Calculated properties

At the r2SCAN level, tantalum monoarsenide (No. 194) shows a D_calc of 9.862 g/cm3, an avg. NN distance r_NN of 2.538 angstrom, a lattice constant a of 4.396 angstrom, a c of 5.149 angstrom and an average nearest-neighbor distance at the 5-coordinate As site of 2.553 angstrom.

According to r2SCAN, ZnY2Pd3 (P4/mmm) (+2% biaxial strain in the (001) plane) has a D_calc of 8.018 g/cm3.

According to PBEsol, Cu3Fe5 (No. 166) has a D_calc of 8.720 g/cm3, an avg. NN distance r_NN of 2.498 angstrom, a lattice constant a of 4.997 angstrom, a c of 12.41 angstrom and an average nearest-neighbor distance at the 12-coordinate Fe site of 2.510 angstrom.

At the r2SCAN level, Sc3Al (Pm-3m) shows a D_calc of 3.100 g/cm3, an avg. NN distance r_NN of 3.130 angstrom, a lattice constant a of 4.426 angstrom and an average nearest-neighbor distance at the 12-coordinate Al site of 3.130 angstrom.

At the r2SCAN level, MoV2S8 (No. 35) shows a D_calc of 2.513 g/cm3, an avg. NN distance r_NN of 2.149 angstrom, a lattice constant a of 4.400 angstrom, a lattice parameter b of 22.39 angstrom, a c of 6.093 angstrom and a first-shell ⟨d⟩ at the S site of 2.276 angstrom.

At the r2SCAN level, Ta2Bi2O7 (No. 227) shows a D_calc of 9.680 g/cm3, an avg. NN distance r_NN of 2.096 angstrom, a lattice constant a of 10.70 angstrom and an average nearest-neighbor distance at the 6-coordinate Ta site of 2.014 angstrom.

At the r2SCAN level, AlWO4 (No. 14) shows a D_calc of 7.497 g/cm3, an avg. NN distance r_NN of 1.911 angstrom, a lattice constant a of 5.389 angstrom, a lattice parameter b of 4.529 angstrom, a c of 5.484 angstrom and a β angle of the conventional unit cell of 114.5 degrees. Experiment gives AlWO4 (C2/m) a density of 7.69 g/cm³ (single crystal).

According to PBEsol, Fe3Nb (No. 221) has a D_calc of 9.096 g/cm3, an avg. NN distance r_NN of 2.562 angstrom, a lattice constant a of 3.623 angstrom and an average nearest-neighbor distance at the 12-coordinate Nb site of 2.562 angstrom.

At the r2SCAN level, Mo5Ti2 (No. 139) shows a D_calc of 8.734 g/cm3, an avg. NN distance r_NN of 2.706 angstrom, a lattice constant a of 3.139 angstrom, a c of 22.21 angstrom and an average nearest-neighbor distance at the 8-coordinate Ti site of 2.754 angstrom.

At the r2SCAN+D3(BJ) level, Pt2ZrS4Te2 (No. 12) shows a D_calc of 6.926 g/cm3, an avg. NN distance r_NN of 2.492 angstrom, a lattice constant a of 18.40 angstrom, a lattice parameter b of 3.611 angstrom, a c of 6.264 angstrom and a β angle of the conventional unit cell of 94.71 degrees.

At the r2SCAN level, BAl6P6Sb (No. 160) shows a D_calc of 2.793 g/cm3, an avg. NN distance r_NN of 2.312 angstrom, a lattice constant a of 3.848 angstrom, a c of 66.80 angstrom and an average nearest-neighbor distance at the 4-coordinate B site of 2.218 angstrom.

At the r2SCAN level, KNaBeGeI6 (R3) shows a D_calc of 3.626 g/cm3, an avg. NN distance r_NN of 2.692 angstrom, a lattice constant a of 7.807 angstrom, a c of 23.56 angstrom and a first-shell ⟨d⟩ at the I site of 2.526 angstrom.